Calculated properties

monoclinic Zn6Hg4SeSTe8 [No. 8]; r2SCAN; ΔE_mix vs. R3m Hg2Zn3SeTe4 and R3m Hg2Zn3STe4 -0.166 meV/atom